Q: What does ωB97M-V//ωB97X-D3(BJ) give for gas-phase negative ion formation via e⁻ + TiCl4(OH2) → TiCl3(OH2) + Cl⁻ (remark: not checked against measurements)?
A: The thermodynamic threshold (T = 0 K) is -0.59 eV.

Q: What does ωB97M-V//ωB97X-D3(BJ) give for the gas-phase dissociative electron attachment e⁻ + SiH(OEt) → SiH + OEt⁻ (remark: not checked against measurements)?
A: The thermodynamic threshold (T = 0 K) is 3.10 eV.

Task: estimate the ωB97M-V//ωB97X-D3(BJ) result for the gas-phase dissociative ionization e⁻ + tBuNH2 → NHtBu⁺ (rearranged) + H + 2 e⁻ (parent molecule: tert-butylamine).
Answer: thermodynamic threshold (T = 0 K) 9.17 eV

Q: What does PBE0-D3(BJ)//ωB97X-D3(BJ) give for the gas-phase ion-pair formation e⁻ + SiCpMe3 → SiMe3⁺ + Cp⁻ + e⁻ (remark: not checked against measurements)?
A: The thermodynamic threshold (T = 0 K) is 7.60 eV.

Task: estimate the CCSD(T)//ωB97X-D3(BJ) result for the gas-phase dissociative ionization e⁻ + 1,3-C4H6 → CH2CHCCH2 + H⁺ + 2 e⁻ (parent molecule: 1,3-butadiene).
Answer: thermodynamic threshold (T = 0 K) 17.91 eV

Q: What does PBE0-D3(BJ)//ωB97X-D3(BJ) give for the gas-phase dissociative ionization e⁻ + GeH3(SMe) → GeH2(SMe)⁺ + H + 2 e⁻ (remark: not checked against measurements)?
A: The thermodynamic threshold (T = 0 K) is 10.32 eV.

Q: What does B2GP-PLYP-D3(BJ)//ωB97X-D3(BJ) give for Br⁻ formation from gaseous BiBr3 by electron-induced ion-pair dissociation, leaving BiBr2⁺ (remark: not checked against measurements)?
A: The thermodynamic threshold (T = 0 K) is 7.37 eV.

Q: What does r²SCAN-D4//ωB97X-D3(BJ) give for the gas-phase ion-pair formation e⁻ + RuHF3 → RuF3⁺ + H⁻ + e⁻ (remark: not checked against measurements; a ground state's spin is unsure)?
A: The thermodynamic threshold (T = 0 K) is 11.95 eV.

Q: What does PBE0-D3(BJ)//ωB97X-D3(BJ) give for the gas-phase dissociative ionization e⁻ + ZnEt(OtBu) → Zn(OtBu)⁺ + C2H5 + 2 e⁻ (remark: not checked against measurements)?
A: The thermodynamic threshold (T = 0 K) is 10.81 eV.

Q: What does PBE0-D3(BJ)//ωB97X-D3(BJ) give for F⁻ formation from gaseous TiF3(NH2) by electron-induced ion-pair dissociation, leaving TiF2(NH2)⁺ (remark: not checked against measurements)?
A: The thermodynamic threshold (T = 0 K) is 10.54 eV.

Q: What does r²SCAN-D4//ωB97X-D3(BJ) give for MoO2Br⁺ formation from gas-phase MoO2ClBr (e⁻ + MoO2ClBr → MoO2Br⁺ + Cl + 2e⁻) (remark: not checked against measurements)?
A: The thermodynamic threshold (T = 0 K) is 13.46 eV.

Task: estimate the PBE0-D3(BJ)//ωB97X-D3(BJ) result for the gas-phase dissociative ionization e⁻ + SiF4(py) → SiF4⁺ + pyridine + 2 e⁻ (py: pyridine) (remark: not checked against measurements).
Answer: thermodynamic threshold (T = 0 K) 15.35 eV

Task: estimate the CCSD(T)//ωB97X-D3(BJ) result for the gas-phase dissociative electron attachment e⁻ + CoF2Cl → CoF2⁻ + Cl (remark: not checked against measurements; spin-contaminated).
Answer: thermodynamic threshold (T = 0 K) 0.12 eV

Task: estimate the ωB97M-V//ωB97X-D3(BJ) result for the gas-phase ion-pair formation e⁻ + AlH2(OtBu) → AlH2⁻ + OtBu⁺ (rearranged) + e⁻ (remark: not checked against measurements).
Answer: thermodynamic threshold (T = 0 K) 9.78 eV

Q: What does B2GP-PLYP-D3(BJ)//ωB97X-D3(BJ) give for the dissociative attachment process e + PbI3 → I + PbI2⁻ in the gas phase (remark: not checked against measurements)?
A: The thermodynamic threshold (T = 0 K) is -1.26 eV.

Q: What does r²SCAN-D4//ωB97X-D3(BJ) give for the gas-phase dissociative ionization e⁻ + Si(nBu)Cl2 → Si(nBu)Cl + Cl⁺ + 2 e⁻ (remark: not checked against measurements)?
A: The thermodynamic threshold (T = 0 K) is 16.69 eV.

Task: estimate the PBE0-D3(BJ)//ωB97X-D3(BJ) result for the gas-phase reaction e + PHF2 → PF2 + H⁺ + 2e (remark: not checked against measurements).
Answer: thermodynamic threshold (T = 0 K) 16.63 eV

Q: What does r²SCAN-D4//ωB97X-D3(BJ) give for Br⁻ formation from gaseous TaClBr4 by electron-induced ion-pair dissociation, leaving TaClBr3⁺ (remark: not checked against measurements)?
A: The thermodynamic threshold (T = 0 K) is 6.53 eV.

Q: What does PBE0-D3(BJ)//ωB97X-D3(BJ) give for the gas-phase dissociative ionization e⁻ + PFCl2 → PCl2⁺ + F + 2 e⁻ (remark: not checked against measurements)?
A: The thermodynamic threshold (T = 0 K) is 13.52 eV.

Q: What does ωB97M-V//ωB97X-D3(BJ) give for the gas-phase DI process e⁻ + BCl(NH2)2 → 2e⁻ + BCl(NH2)⁺ + NH2 (remark: not checked against measurements)?
A: The thermodynamic threshold (T = 0 K) is 12.27 eV.

Task: estimate the PBE0-D3(BJ)//ωB97X-D3(BJ) result for the gas-phase dissociative ionization e⁻ + Si(NMe2)3(OEt) → Si(NMe2)3⁺ + OEt + 2 e⁻ (remark: not checked against measurements; a structure keeps a stray imaginary mode).
Answer: thermodynamic threshold (T = 0 K) 9.84 eV

Q: What does PBE0-D3(BJ)//ωB97X-D3(BJ) give for the gas-phase dissociative electron attachment e⁻ + SeHMe → SeH + CH3⁻ (remark: not checked against measurements)?
A: The thermodynamic threshold (T = 0 K) is 2.72 eV.

Task: estimate the B2GP-PLYP-D3(BJ)//ωB97X-D3(BJ) result for the gas-phase dissociative ionization e⁻ + RhCp(CO)(N2) → RhCp(N2) + CO⁺ + 2 e⁻ (remark: not checked against measurements; a ground state's spin is unsure).
Answer: thermodynamic threshold (T = 0 K) 16.61 eV

Task: estimate the B2GP-PLYP-D3(BJ)//ωB97X-D3(BJ) result for the gas-phase dissociative ionization e⁻ + Hf(NMe2)3(OEt) → Hf(NMe2)3⁺ + OEt + 2 e⁻ (remark: not checked against measurements; a structure keeps a stray imaginary mode).
Answer: thermodynamic threshold (T = 0 K) 10.53 eV